First-principles data

CaMgIrSn in Cmc2₁ / r2SCAN meta-GGA / (ρλ)_max (worst transport axis) 83.3 ×10⁻¹⁶ Ω m²
Sr₂Pd₉Sn₄ in P3̄m1 / r2SCAN meta-GGA / (ρλ)_max (worst transport axis) 27.6 ×10⁻¹⁶ Ω m²
Hf2ZrZn in P2/m / r2SCAN meta-GGA / (ρλ)_max (worst transport axis) 45.0 ×10⁻¹⁶ Ω m²
Pt₂RhSi in C2/m / r2SCAN meta-GGA / (ρλ)_max (worst transport axis) 18.9 ×10⁻¹⁶ Ω m²
BaCu₅Si₂ in Immm / r2SCAN meta-GGA / (ρλ)_max (worst transport axis) 33.6 ×10⁻¹⁶ Ω m²
HfZrCu in Cmcm / r2SCAN meta-GGA / (ρλ)_max (worst transport axis) 25.4 ×10⁻¹⁶ Ω m²
ScRhAu₄ in C2/m / r2SCAN meta-GGA / (ρλ)_max (worst transport axis) 16.9 ×10⁻¹⁶ Ω m²
Hf4CuGaC2 in P-6m2 / r2SCAN meta-GGA / (ρλ)_max (worst transport axis) 38.2 ×10⁻¹⁶ Ω m²
Sr₃LaRh₈ in R3m / r2SCAN meta-GGA / (ρλ)_max (worst transport axis) 12.3 ×10⁻¹⁶ Ω m²
Nb₅AlP₂ in I4/mcm / r2SCAN meta-GGA / (ρλ)_max (worst transport axis) 16.6 ×10⁻¹⁶ Ω m²
SrPd₄P₂ in P4₂/mnm / r2SCAN meta-GGA / (ρλ)_max (worst transport axis) 23.2 ×10⁻¹⁶ Ω m²
potarite (PdHg) in P4/mmm / r2SCAN meta-GGA / (ρλ)_max (worst transport axis) 15.0 ×10⁻¹⁶ Ω m²
Lu2CH2 in P-3m1 / r2SCAN meta-GGA / (ρλ)_max (worst transport axis) 79.7 ×10⁻¹⁶ Ω m²
Cu₂IrO₅ in C2/c / r2SCAN meta-GGA / (ρλ)_max (worst transport axis) 78.7 ×10⁻¹⁶ Ω m²
La₂Pt₁₂Ga₇ in P6̄ / r2SCAN meta-GGA / (ρλ)_max (worst transport axis) 40.7 ×10⁻¹⁶ Ω m²
La2CuAg in Pmn21 / r2SCAN meta-GGA / (ρλ)_max (worst transport axis) 43.4 ×10⁻¹⁶ Ω m²
NdNi2Si2 in I4/mmm / r2SCAN meta-GGA / (ρλ)_max (worst transport axis) 12.0 ×10⁻¹⁶ Ω m²
Ca₂Pd₄Zn₃ in Cmce / r2SCAN meta-GGA / (ρλ)_max (worst transport axis) 23.5 ×10⁻¹⁶ Ω m²
MgVB₃ in Cmcm / r2SCAN meta-GGA / (ρλ)_max (worst transport axis) 74.0 ×10⁻¹⁶ Ω m²
PdAgZn4 in C2/m / r2SCAN meta-GGA / (ρλ)_max (worst transport axis) 12.1 ×10⁻¹⁶ Ω m²
Mo₃Cr in Cmmm / r2SCAN meta-GGA / (ρλ)_max (worst transport axis) 18.4 ×10⁻¹⁶ Ω m²
SrMg₂Cu₂ in C2/m / r2SCAN meta-GGA / (ρλ)_max (worst transport axis) 18.3 ×10⁻¹⁶ Ω m²
Sc₂Zr₄In₃ in C2/m / r2SCAN meta-GGA / (ρλ)_max (worst transport axis) 41.9 ×10⁻¹⁶ Ω m²
Ba₂Pd₂Cu₁₅ in R3̄m / r2SCAN meta-GGA / (ρλ)_max (worst transport axis) 21.1 ×10⁻¹⁶ Ω m²
MgOs₃B₄ in Cmcm / r2SCAN meta-GGA / (ρλ)_max (worst transport axis) 51.8 ×10⁻¹⁶ Ω m²
CoRu₂Ga₃ in P4/mmm / r2SCAN meta-GGA / (ρλ)_max (worst transport axis) 16.6 ×10⁻¹⁶ Ω m²
AgSb₂Te₃ in Immm / r2SCAN+rVV10 / (ρλ)_max (worst transport axis) 28.1 ×10⁻¹⁶ Ω m²
Co₈Ge₂B₃ in Pmmn / r2SCAN meta-GGA / (ρλ)_max (worst transport axis) 73.7 ×10⁻¹⁶ Ω m²
V₄CP₂ in P6̄2m / r2SCAN meta-GGA / (ρλ)_max (worst transport axis) 27.7 ×10⁻¹⁶ Ω m² / spin polarization P of the electric current 5 %
Sr₄MnPdO₈ in Cmmm / r2SCAN+U / (ρλ)_max (worst transport axis) 334 ×10⁻¹⁶ Ω m² / spin polarization P of the electric current 74 %
LaTa₂Ru₃ in P4/mmm / r2SCAN meta-GGA / (ρλ)_max (worst transport axis) 13.3 ×10⁻¹⁶ Ω m²
Pt₂Ge₃ in P6₃/mmc / r2SCAN meta-GGA / (ρλ)_max (worst transport axis) 20.5 ×10⁻¹⁶ Ω m²